{"formula": "Cu₂InGaTe₄", "sg": "I4̄2m, tetragonal", "case": "ε_biax = +1.5% in the (001) plane, all other strains zero", "xc": "N12", "strain energy [meV per atom]": 3.548, "direction-averaged in-plane stress σ_ip (positive for tension) [GPa]": 1.481}
{"formula": "In5GaAsPSb4", "sg": "Cm", "case": "+1% uniaxial strain along [100]", "xc": "LDA", "strain energy [meV per atom]": 0.483, "uniaxial tensile stress (negative in compression) [GPa]": 0.518}
{"formula": "rock-salt tin monoselenide", "case": "under uniaxial strain of -1.5% in the [111] direction", "xc": "LDA", "strain energy [meV per atom]": 0.959, "uniaxial tensile stress (negative in compression) [GPa]": -0.773}
{"formula": "Sc₂InN₃", "sg": "I4/mmm, tetragonal", "case": "under biaxial strain of +0.75% in the (001) plane", "xc": "r2SCAN", "strain energy [meV per atom]": 1.409, "direction-averaged in-plane stress σ_ip (positive for tension) [GPa]": 2.782}